a single B adatom on Cu(110) was studied in RPBE (remark: the same calculation in r2SCAN+rVV10 missed its lab check on barriers; the adatom is metastable, as it's lower once it enters or rearranges the surface), where its activation energy for adatom hopping along the easiest direction equals 0.214 eV.
Within PBEsol, a single Pb adatom on Pd(111) is found to have a d_TS(ad–Pd), shortest, lowest-barrier hop of 2.61 Å, an elevation above the unadsorbed surface's outermost atom at the activated state of the easiest hop of 2.13 Å, a Bader charge at the transition state of the lowest-barrier hop of 0.62 e and an unsigned Hirshfeld spin moment of the adatom in the transition state for the easiest hop of 0.00 μ_B.
Within PBEsol, substitutional Al on Ti sites at the (101) twin boundary of C54-TiSi2 (one solute atom per 0.80 nm², with a the shortest axis and c the longest) (remark: not checked against measurements) is found to have a lowest segregation energy, referenced to a substitutional site in bulk TiSi2 (negative values favour segregation) of -0.21 eV.
A pair of substitutional manganese (replacing rhodium) and interstitial oxygen atoms in rhodium metal [No. 225] (108-site supercell, 3.18 Å apart, sharing 2 host neighbours, O beside 4 Rh) was studied in r2SCAN, where its excess relaxation volume of the pair over the two separated defects combined equals 0.1 Å^3, its greatest distance moved by a host atom equals 0.27 Å, its net Bader charge of manganese equals 0.88 e, its shortest Mn-Rh interatomic distance equals 2.67 Å, its displacement of Mn from the ideal lattice site equals 0.02 Å and its net Bader charge of oxygen equals -0.85 e.
Within DD-RSH-CAM, Er on Pb's site in galena (PbS) [Fm-3m] is found to have a minimum Er–S interatomic distance in charge state +1 of 2.76 Å and a Δr(Er) from the lattice site, q = +1 of 0.00 Å.
An unsupported nanowire of diameter 0.59 nm with its axis along [111], made of trimolybdenum silicide [No. 223] (16 atoms per repeat, as Mo12Si4) was studied in r2SCAN (remark: magnetic here, unlike the bulk, perhaps spuriously; functionals differ widely on its moments), where its highest atom-resolved magnetic moment equals 0.34 μ_B, its lowest signed atom-resolved magnetic moment (positive along the largest moment) equals -0.27 μ_B and its net magnetic moment per 16-atom cell (sum of atomic moments) equals 0.03 μ_B.
The reaction N-H* + P(NMe2)3 → N-P(NMe2)2* + HNMe2 (first ligand exchange) on β-Si3N4(0001) with 6.0 NH2 and 6.0 NH per nm² (1.50 nm² cell) was studied in HSE06-D3(BJ)//r2SCAN+rVV10 with a ωB97M-V cluster correction (remark: r2SCAN+rVV10 missed its lab check on barriers), where its E(TS) − E(adsorbed reactants) equals 2.02 eV, its saddle-point energy relative to the reactant asymptote equals 1.35 eV, its reverse barrier from the adsorbed products equals 2.33 eV and its overall energy barrier including desorption (largest rise from any state to a subsequent one) equals 2.02 eV.
A surface Ru atom (bonded to 9 Ru, and to Br and Ti of the adsorbate; 1.2 Å below the adsorbate-free surface's top heavy atom) beside intact adsorbed TiBr4 on O(2×2)/Ru(0001) surface with hcp-site O at 1/4 ML coverage (coverage 0.99 per nm²) was studied in r2SCAN ΔSCF on r2SCAN+rVV10 geometries (remark: its lab check passed, but had no case like this; partly dissociated, with a bond stretched by over 18%; at best metastable, as a reacted form is lower; a bond of the surface opens), where its binding energy of the Ru 3d5/2 photoemission line (zero at the Fermi level, calibrated using one measured line) equals 279.76 eV, its E_B(Ru 3d5/2) − E_B(substrate Ru 3d5/2) equals -0.23 eV, its ΔBE_initial(Ru 3d5/2) vs. substrate peak equals -0.22 eV and its final-state relaxation term in BE(Ru 3d5/2) − BE(substrate Ru 3d5/2) equals -0.01 eV.
an O vacancy with added NH near the interface of amorphous SiO2 on β-Ga2O3(-201) (1.0 Å into the β-Ga2O3 from interface 1) was studied in HSE06 (remark: one site in one model; the passivant doesn't stay bonded at the defect), where its total spin magnetization in charge state +5 equals 1 μ_B and its maximum Hirshfeld spin moment on a single atom (N), charge state +5 equals 0.64 μ_B.
Within LAK on r2SCAN geometries, a Ga atom (bonded to 4 O; 1.61 Å from the defect) at an O vacancy (charge 0; the missing O was bonded to 3 Ga; nearest metals Ga at 1.6 Å, Ga at 2.5 Å, Zn at 2.6 Å, Ga at 2.6 Å and Ga at 3.3 Å) in amorphous mixed oxide of indium, gallium and zinc in the atomic proportions 1:3:2 (remark: such values missed their lab check; a learned potential made the glass) is found to have a NQCC C_Q for Ga-71 of 43.9 MHz.
Randomly distributed Ir_Al substitutional defects in scandium trialuminide [No. 221] (12.0 per 100 lattice sites, or 16% of the Al sites) was studied in PBEsol, where its minimum interatomic distance r_min for Ir-Ir pairs equals 2.83 Å, its minimum Ir–Sc nearest-neighbor distance equals 2.69 Å, its minimum Ir–Al nearest-neighbor distance equals 2.57 Å, its minimum interatomic distance r_min for Sc-Sc pairs equals 3.75 Å, its minimum Sc–Al nearest-neighbor distance equals 2.73 Å and its minimum interatomic distance r_min for Al-Al pairs equals 2.67 Å.
Within optB88-vdW on rev-vdW-DF2 geometries, an ordered monolayer of the aminosilane C15H35NOSi (O-H* + R-SiMe2(NMe2) → O-SiMe2R* + HNMe2, R = 11-hydroxyundecyl) on hydroxylated α-Al2O3(0001) surface with 15.3 bridging OH groups per nm² (3.41 molecules per nm², 2 per cell) (remark: this kind of calculation missed its lab check; such changes were mostly too negative) is found to have a change in work function after coating, taken as the vacuum-level step with band bending neglected of 0.10 eV.